According to SevenNet-l3i5 (machine-learned potential), C4SiTi6V (P-6m2, No. 187) has a G_VRH of 80.25 GPa, a Young's modulus (Voigt–Reuss–Hill average) of 208.9 GPa, a single-crystal elastic constant C11 of 331.6 GPa, a single-crystal elastic constant C12 of 134.3 GPa, a single-crystal elastic constant C13 of 104.9 GPa and a single-crystal elastic constant C33 of 248.8 GPa. According to SevenNet-l3i5 (machine-learned potential), S3Sn5Te2 (R-3m, No. 166) has a G_VRH of 17.34 GPa, a Young's modulus (Voigt–Reuss–Hill average) of 46.60 GPa, a single-crystal elastic constant C11 of 70.30 GPa, a single-crystal elastic constant C12 of 40.38 GPa, a single-crystal elastic constant C13 of 40.41 GPa and a single-crystal elastic constant C33 of 63.89 GPa.